Calculated properties

crystal; symmetry; case; theory; remark; substitution energy E_sub [eV]
TiCu8; I4/mmm, #139; Ag atom occupying a Cu lattice site (Ag_Cu) (next to 10 Cu and 2 Ti), substituted fraction x = 1/24; MACE-MPA-0 (machine-learned potential); -; 0.5
B2 PdCu; -; Ir atom occupying a Pd lattice site (Ir_Pd), substituted fraction x = 1/16; r2SCAN+D3(BJ); -; 1.2
stannite Cu2ZnGeS4; I-42m; Fe substituting for Cu, 1 in 10; r2SCAN+rVV10; -; 0.6
wolframite-type gallium tantalate; -; Al atom occupying a Ta lattice site (Al_Ta), substituted fraction x = 1/4; HSE06; doubtful: it includes the strain energy of another functional's geometry; 5.3
rhombohedral perovskite lanthanum aluminate; -; Ca atom occupying a La lattice site (Ca_La), substituted fraction x = 1/8; SevenNet-0 (machine-learned potential); -; 2.9
IrSn2; Fm-3m, #225; Co atom occupying an Ir lattice site (Co_Ir), substituted fraction x = 1/8; LDA; doubtful: it includes the strain energy of another functional's geometry; 0.6
MgNi2In; P4/mmm; Li substituting for Mg, 1 in 8; optB88-vdW; doubtful: it includes the strain energy of another functional's geometry; 0.3
beta-diniobium carbide; -; Hf atom occupying a Nb lattice site (Hf_Nb), substituted fraction x = 1/18; r2SCAN+rVV10; -; 0.0